Simulation summary

Q: What does HSE06 give for the V<sub>B</sub><sup>0</sup> defect in AlGaBN<sub>3</sub> (Cc) (supercell of 36 atoms) (remark: doubtful: the cell, or its vacuum, may be too small for this result)?
A: The mean outward displacement of first-shell atoms from the defect site is 0.394 angstrom and the maximum change in position of a host atom is 0.781 angstrom.

Q: What does PET-OMat-S (machine-learned potential) give for the (101) surface plane of Sn<sub>4</sub>AuNi (P4/mmm) (slab thickness = 7.4 Å)?
A: The surface energy per unit area is 0.38 J m-2.

Q: What does WC give for the (100) surface of Mn4GaAl5 (C2/m) (11.8 Å film)?
A: The net magnetization is 1.10 Bohr magnetons per atom.

Q: What does BLYP give for the Ag<sub>Rh</sub> defect (site 4 of 5) in Co<sub>7</sub>Rh<sub>5</sub> (P3m1) (doped with 20% silver)?
A: The DOS near E<sub>F</sub> (about ±0.4 eV) is 1.206 states/eV per atom, the spin polarisation near the Fermi level is -19.26 %, the cell spin magnetic moment is 13.02 μB and the maximum site-projected spin moment is 1.802 μB.

Task: estimate the MVS result for MoHf<sub>2</sub>N<sub>3</sub> (P-6m2).
Answer: DOS near E<sub>F</sub> (about ±0.4 eV) 0.519 states/eV per atom

Task: estimate the HSE06 result for the Co<sub>P</sub> defect in wurtzite-derived Mg<sub>2</sub>PN<sub>3</sub> (doped with 12.5% cobalt).
Answer: unit cell dimension a 9.724 angstrom, lattice parameter b 5.656 angstrom, c lattice constant 4.729 angstrom, ⟨d⟩ from the doped site to its 4 NNs 1.742 angstrom and relative variation of the volume per atom 0.860 %

Q: What does r2SCAN+SOC give for the Lu<sub>Ti</sub> defect (11-fold site) in SnTi<sub>2</sub> (P6<sub>3</sub>/mmc) (doped with 25% lutetium)?
A: The DOS near E<sub>F</sub> (about ±0.4 eV) is 0.906 states/eV per atom.

Q: What does HSE06 give for Mg3BeCd2Se6 (P1)?
A: The ΔH<sub>f</sub> is -1.09 eV per atom.

Task: estimate the HSE06 result for the B<sub>C</sub> defect (next to 6 V) in V<sub>3</sub>ZrC<sub>4</sub> (R-3m) (1-in-16 replacement).
Answer: DOS near E<sub>F</sub> (about ±0.4 eV) 0.274 states/eV per atom

Q: What does PBEsol give for the Er<sub>Ca</sub> defect in orthorhombic calcium zirconium oxide (Pnma) (1-in-8 replacement)?
A: The cell spin magnetic moment is 2.084 μB and the maximum site-projected spin moment is 2.349 μB.

Task: estimate the HSE06 result for VIn<sub>2</sub>O<sub>5</sub> (Cmcm).
Answer: net magnetization 0.12 Bohr magnetons per atom

Task: estimate the LDA result for Pd substituting for Ti in beta-Ti3Au (Pm-3n) (1 in 24) (remark: doubtful: it includes the strain energy of another functional's geometry).
Answer: substitutional energy -0.37 eV

Task: estimate the r²SCAN result for the V<sub>Se</sub><sup>0</sup> defect (site 2 of 2) in BiSc<sub>5</sub>Se<sub>4</sub> (Immm) (supercell of 30 atoms).
Answer: DOS near E<sub>F</sub> (about ±0.4 eV) 0.590 states/eV per atom

Task: estimate the optB88-vdW result for the V<sub>Zn</sub><sup>0</sup> defect in Zn<sub>2</sub>Ag<sub>2</sub>SrBa (P-3m1) (supercell of 24 atoms).
Answer: DOS near E<sub>F</sub> (about ±0.4 eV) 0.636 states/eV per atom

Task: estimate the r2SCAN+D3(BJ) result for a sheet of ScSeCl (Pmmn) (3 layers).
Answer: m<sub>e</sub>* 3.03 mₑ

Q: What does MEAM (force field) give for Pd<sub>8</sub>Mo (I4/mmm)?
A: The bulk elastic modulus is 210 GPa.

Q: What does PBEsol give for a slab model of the (010) surface of Ag<sub>3</sub>PtMg<sub>2</sub>O<sub>6</sub> (thickness ≈ 14 Å, indexed as {11-20} in the underlying hexagonal cell, Sr substituted for the outermost Mg)?
A: The work function Φ is 3.07 eV.

Q: What does r²SCAN give for a neutral Li interstitial in KNaTeBr6 (P312) (27-atom cell)?
A: The cell spin magnetic moment is 1 μB and the maximum site-projected spin moment is 0.150 μB.

Q: What does r2SCAN+D3(BJ) give for a sheet of TaMo4S10 (Cm) (1 layer)?
A: The ΔH<sub>f</sub> is -1.02 eV per atom.

Q: What does PET-OMat-S (machine-learned potential) give for Cu<sub>4</sub>Au<sub>2</sub>Pt<sub>3</sub> (C2/m)?
A: The volume per atom is 14.5 Å^3/atom.

Task: estimate the r²SCAN result for the F<sub>N</sub> defect (next to 3 Mo and 2 Zr) in MoZrN<sub>2</sub> (P-6m2) (1-in-16 replacement).
Answer: unit cell dimension a 3.722 angstrom, c lattice constant 4.413 angstrom, ⟨d⟩ from the doped site to its 5 NNs 2.637 angstrom and relative variation of the volume per atom 3.308 %

Task: estimate the r²SCAN result for the V<sub>Ti</sub><sup>0</sup> defect in a sheet of ordered Zr<sub>0.25</sub>Ti<sub>0.75</sub>Te<sub>2</sub> (supercell of 36 atoms).
Answer: calculated E<sub>gap</sub> (HOMO-LUMO) 0.000 eV

Task: estimate the PBEsol result for GaIn<sub>2</sub>Sc<sub>2</sub>N<sub>5</sub> (C2/m).
Answer: volume per atom 11.4 Å^3/atom

Task: estimate the HSE06 result for Na7PbLi8S8 (Cm) (far pair).
Answer: minimum Pb–Pb separation 5.176 angstrom